Within B2GP-PLYP-D3(BJ)//ωB97X-D3(BJ), the gas-phase dissociation MoHF3 → MoHF2 + F (remark: not checked against measurements) is found to have a BDE(0 K) of 5.20 eV.

Within RPBE//rev-vdW-DF2, the reaction Ru(dmbd)(CO)3* → Ru(CO)3* + dmbd* on Ru(0001) (dmbd: 2,3-dimethylbutadiene) (remark: this method puts whole depositions too far uphill; a ligand is bound by another atom than usual) is found to have a reaction energy with each species adsorbed separately of -0.50 eV.

Within r2SCAN+rVV10, a 2-atom W cluster on Si(100)-(2×1), with one H on each dimer atom (lowest form found, including any reaction with the surface) (remark: it reacts with the surface, and a lower structure may well be missing) is found to have a d_min(W-W) in the cluster of 2.40 Å, a shortest distance to a surface H atom of 1.71 Å, a q_B(cluster) of 1.85 e, a total Hirshfeld spin moment of the cluster of 0.0 μ_B and a cluster–support adhesion energy, E_adh (gas-phase cluster fixed in the adsorbed geometry as reference, positive for binding) of 7.33 eV.

Within r2SCAN+rVV10, the reaction [CHO2]* + HfCl4 → Cl* + [CHO2]HfCl3 at a full inhibitor layer of HCOOH (bound by HCOOH + NH2* → CHO2* + NH3; 4.3 per nm²) on amorphous Si3N4 with 4.3 NH2 and 4.3 NH per nm² (1.16 nm² cell) (remark: not checked against measurements; its edge-sharing tetrahedra may be unusually reactive; one patch of a glass that a learned potential made; the slab has a lower form) is found to have an E_TS − E(separated reactants) of 0.48 eV, an E_TS − E_IS, with the adsorbed state as initial state (IS) of 2.12 eV, a reaction energy with the products still adsorbed, referenced to the separated reactants of -0.78 eV and a reaction energy from the separated reactants to the separated products of 0.20 eV.

A surface O atom (bonded to 3 Hf, and to Zr of the adsorbate; 1.5 Å below the adsorbate-free surface's top heavy atom) beside the adsorbed product of the step O-H* + ZrCl4 → O-ZrCl3* + HCl on monoclinic HfO2(-111) hydroxylated to 2.3 bridged and 2.3 terminal OH groups/nm² (coverage = 0.76/nm2) was studied in HSE06 ΔSCF on r2SCAN+rVV10 geometries (remark: its lab check passed, but had no case like this; the product may have lower forms), where its oxygen 1s ionisation energy referred to the adsorbate-free surface's vacuum level after calibration against a single measured line equals 535.12 eV and its O 1s core-level shift with respect to the substrate line equals -0.07 eV.

Within RPBE-D3//r2SCAN+rVV10, COF2 adsorbate on the (101) surface of α-cristobalite SiO2 with a single silanol coverage of 4.9 per nm² (non-dissociative adsorption, θ = 0.61 nm⁻²) (remark: the same calculation in r2SCAN+rVV10 missed its lab check; at best metastable, as a reacted form is lower in r2SCAN+rVV10) is found to have an E_ads (negative for stable adsorption) of -0.27 eV.

The reaction Ru(chd)(CO)3 → Ru(chd)(CO)2* + CO (Ru(chd)(CO)3 = tricarbonyl(1,3-cyclohexadiene)ruthenium) on a-Al2O3 (7.2 OH/nm²) (1.11 nm² slab cell, gas phase at 10 Pa) was studied in transition-state theory on rev-vdW-DF2//r2SCAN+rVV10 (remark: this method missed its lab check on sticking probabilities; one patch of a glass that a learned potential made; other bonds change too; the slab has a lower form), where its Arrhenius activation energy of the surface reaction starting from the adsorbed state at 250 °C equals 1.47 eV, its log10(k/s⁻¹) from the adsorbed state at 250 °C equals -0.8, its log10 of the backward rate constant (s⁻¹) at 250 °C equals 7.6 and its base-10 logarithm of the reactive sticking coefficient, 250 °C equals -12.5.

Within ωB97M-V//ωB97X-D3(BJ), loss of F⁺ from gas-phase MoF2(OH)⁺ leaving neutral MoF(OH) (remark: not checked against measurements) is found to have a fragmentation energy at 0 K of 14.26 eV.

Within ωB97M-V//ωB97X-D3(BJ), the gas-phase reaction Ge(CF3)⁻ → Ge + CF3⁻ (remark: not checked against measurements; an atom's spin-orbit lowering may be too small) is found to have a fragmentation energy at 0 K of 2.48 eV.

Within DFT (LDA), polar orthorhombic (Pca21) Hf0.75Zr0.25O2 with La on 6.25% of the cation sites and compensating vacancies on 1.56% of the O sites (σ = 0, Hf23Zr7La2O63 SQS (one configuration), monodomain, direction 1 = longest axis, direction 3 = +P defined from the fluorite structure) (remark: not checked against measurements) is found to have a piezoelectric stress coefficient e33 of -1.59 C/m², a piezoelectric stress coefficient e31 of -1.20 C/m², a piezoelectric stress coefficient e32 of -1.48 C/m², a piezoelectric stress coefficient e15 of -0.17 C/m² and a piezoelectric stress coefficient e24 of 0.68 C/m².

Within one-shot HSE06 on r2SCAN+rVV10 orbitals and geometries, a Pca2_1 HfO2 (001) slab in vacuum (6 cation layers) (polar axis c, 1×2 cell, with 2 × (OH⁻ added on the positive face and H⁺ added on the negative face), doped with 1 Si for Hf per 52 Å² cell, dopants in the middle layers) (remark: not checked against measurements; sensitive to the arrangement of H; the k-mesh can miss a band edge) is found to have an ionisation energy of the positively polarised face of 7.76 eV, an ionisation energy I of the surface with negative bound charge of 5.65 eV, an electron affinity of the positive polar surface of 3.51 eV, an E_vac − E_CBM at the negative polar face of 1.40 eV and a computed band gap E_g (counting any surface states) of 4.25 eV.

Within r2SCAN+rVV10, the reaction [CH3S]* + Ru(tmm)(CO)3 → [CH3S]Ru(tmm)(CO)2* + CO (Ru(tmm)(CO)3 = tricarbonyl(trimethylenemethane)ruthenium) at a full inhibitor layer of methanethiol (bound by MeSH → CH3S* + ½ H2; 6.2 per nm²) on TiN (100), bare (cell footprint 1.78 nm²) (remark: not checked against measurements) is found to have a reaction energy from the separated reactants to the separated products of 1.07 eV.